With Boltzmann equation in r2SCAN, with K's mass set to 133, we obtain for KAl3GeSb2 (space group Pnnm, #58) (temperature: 300, mass of: K, mass: 133.0) an off-diagonal share of the phonon thermal conductivity at room temperature from r2SCAN Boltzmann transport with one atomic species assigned a different mass of 3.37 %, a r2SCAN BTE 4ph share of heat-carrying phonon scattering at room temperature with mass substitution on one element of 13.1 %, a phonon MFP at 50% κL accumulation at room temperature from the r2SCAN BTE with the atomic mass of one element modified of 30.0 nm, a BTE-calculated LTC along the a axis at room temperature using r2SCAN with one element assigned a different mass of 2.63 W m⁻¹ K⁻¹, a κL along b at room temperature (r2SCAN, phonon BTE, modified mass for one element) of 1.80 W m⁻¹ K⁻¹ and a r²SCAN Boltzmann transport lattice thermal conductivity κ_lat along c at room temperature with an artificial mass for one element of 5.57 W m⁻¹ K⁻¹.

Calculations on MgCdSb4 (space group F222) (temperature: 300, mass of: Mg, mass: 112.4) with Boltzmann equation in r2SCAN+rVV10, with Mg's mass set to 112.4 yield an off-diagonal share of the phonon thermal conductivity at room temperature from r2SCAN Boltzmann transport with one atomic species assigned a different mass of 4.10 %, a r2SCAN BTE 4ph share of heat-carrying phonon scattering at room temperature with mass substitution on one element of 10.2 %, a phonon MFP at 50% κL accumulation at room temperature from the r2SCAN BTE with the atomic mass of one element modified of 43.5 nm, a BTE-calculated LTC along the a axis at room temperature using r2SCAN with one element assigned a different mass of 1.29 W m⁻¹ K⁻¹, a κL along b at room temperature (r2SCAN, phonon BTE, modified mass for one element) of 1.75 W m⁻¹ K⁻¹ and a r²SCAN Boltzmann transport lattice thermal conductivity κ_lat along c at room temperature with an artificial mass for one element of 2.55 W m⁻¹ K⁻¹.

Calculations on BaSi4O9 (space group P-6c2, #188) (temperature: 300, mass of: Ba, mass: 300.0) with Boltzmann equation in r2SCAN, with Ba's mass set to 300 yield an off-diagonal share of the phonon thermal conductivity at room temperature from r2SCAN Boltzmann transport with one atomic species assigned a different mass of 11.87 %, a r2SCAN BTE 4ph share of heat-carrying phonon scattering at room temperature with mass substitution on one element of 9.7 %, a phonon MFP at 50% κL accumulation at room temperature from the r2SCAN BTE with the atomic mass of one element modified of 7.6 nm, a BTE-calculated LTC along the a axis at room temperature using r2SCAN with one element assigned a different mass of 3.19 W m⁻¹ K⁻¹, a κL along b at room temperature (r2SCAN, phonon BTE, modified mass for one element) of 3.19 W m⁻¹ K⁻¹ and a r²SCAN Boltzmann transport lattice thermal conductivity κ_lat along c at room temperature with an artificial mass for one element of 8.41 W m⁻¹ K⁻¹.

Calculations on AlB3N4 (space group P-43m, #215) (temperature: 300, mass of: Al, mass: 10.8) with Boltzmann equation in r2SCAN, with Al's mass set to 10.8 yield an off-diagonal share of the phonon thermal conductivity at room temperature from r2SCAN Boltzmann transport with one atomic species assigned a different mass of 0.68 %, a r2SCAN BTE 4ph share of heat-carrying phonon scattering at room temperature with mass substitution on one element of 1.8 %, a phonon MFP at 50% κL accumulation at room temperature from the r2SCAN BTE with the atomic mass of one element modified of 96.6 nm, a BTE-calculated LTC along the a axis at room temperature using r2SCAN with one element assigned a different mass of 147.74 W m⁻¹ K⁻¹, a κL along b at room temperature (r2SCAN, phonon BTE, modified mass for one element) of 147.74 W m⁻¹ K⁻¹ and a r²SCAN Boltzmann transport lattice thermal conductivity κ_lat along c at room temperature with an artificial mass for one element of 147.74 W m⁻¹ K⁻¹.

Calculations on Al2GeO5 (space group C2/c, #15) (temperature: 300, mass of: Ge, mass: 27.0) with Boltzmann equation in r2SCAN, with Ge's mass set to 27 yield an off-diagonal share of the phonon thermal conductivity at room temperature from r2SCAN Boltzmann transport with one atomic species assigned a different mass of 3.95 %, a r2SCAN BTE 4ph share of heat-carrying phonon scattering at room temperature with mass substitution on one element of 3.5 %, a phonon MFP at 50% κL accumulation at room temperature from the r2SCAN BTE with the atomic mass of one element modified of 38.3 nm, a BTE-calculated LTC along the a axis at room temperature using r2SCAN with one element assigned a different mass of 18.67 W m⁻¹ K⁻¹, a κL along b at room temperature (r2SCAN, phonon BTE, modified mass for one element) of 19.35 W m⁻¹ K⁻¹ and a r²SCAN Boltzmann transport lattice thermal conductivity κ_lat along c at room temperature with an artificial mass for one element of 18.47 W m⁻¹ K⁻¹.

Calculations on SrCaB12O8N8 (space group C2) (temperature: 300, mass of: Sr, mass: 152.0) with Boltzmann equation in r2SCAN, with Sr's mass set to 152 yield an off-diagonal share of the phonon thermal conductivity at room temperature from r2SCAN Boltzmann transport with one atomic species assigned a different mass of 6.73 %, a r2SCAN BTE 4ph share of heat-carrying phonon scattering at room temperature with mass substitution on one element of 14.3 %, a phonon MFP at 50% κL accumulation at room temperature from the r2SCAN BTE with the atomic mass of one element modified of 10.2 nm, a BTE-calculated LTC along the a axis at room temperature using r2SCAN with one element assigned a different mass of 4.32 W m⁻¹ K⁻¹, a κL along b at room temperature (r2SCAN, phonon BTE, modified mass for one element) of 17.02 W m⁻¹ K⁻¹ and a r²SCAN Boltzmann transport lattice thermal conductivity κ_lat along c at room temperature with an artificial mass for one element of 2.24 W m⁻¹ K⁻¹.

With Boltzmann equation in r2SCAN, with Co's mass set to 27, we obtain for CoBO3 (space group R-3c, #167) (temperature: 300, grain: 20, mass of: Co, mass: 27.0) an off-diagonal share of the phonon thermal conductivity at room temperature from r2SCAN Boltzmann transport with one atomic species assigned a different mass of 0.60 %, a r2SCAN BTE 4ph share of heat-carrying phonon scattering at room temperature with mass substitution on one element of 2.8 %, a phonon MFP at 50% κL accumulation at room temperature from the r2SCAN BTE with the atomic mass of one element modified of 70.2 nm, a BTE-calculated LTC along the a axis at room temperature using r2SCAN with one element assigned a different mass of 80.14 W m⁻¹ K⁻¹, a κL along b at room temperature (r2SCAN, phonon BTE, modified mass for one element) of 80.14 W m⁻¹ K⁻¹ and a r²SCAN Boltzmann transport lattice thermal conductivity κ_lat along c at room temperature with an artificial mass for one element of 78.49 W m⁻¹ K⁻¹.

Calculations on MgBe3Se4 (space group P-43m) (temperature: 300, mass of: Mg, mass: 65.4) with Boltzmann equation in r2SCAN+rVV10, with Mg's mass set to 65.4 yield an off-diagonal share of the phonon thermal conductivity at room temperature from r2SCAN Boltzmann transport with one atomic species assigned a different mass of 0.75 %, a r2SCAN BTE 4ph share of heat-carrying phonon scattering at room temperature with mass substitution on one element of 5.6 %, a phonon MFP at 50% κL accumulation at room temperature from the r2SCAN BTE with the atomic mass of one element modified of 176.2 nm, a BTE-calculated LTC along the a axis at room temperature using r2SCAN with one element assigned a different mass of 20.28 W m⁻¹ K⁻¹, a κL along b at room temperature (r2SCAN, phonon BTE, modified mass for one element) of 20.28 W m⁻¹ K⁻¹ and a r²SCAN Boltzmann transport lattice thermal conductivity κ_lat along c at room temperature with an artificial mass for one element of 20.28 W m⁻¹ K⁻¹.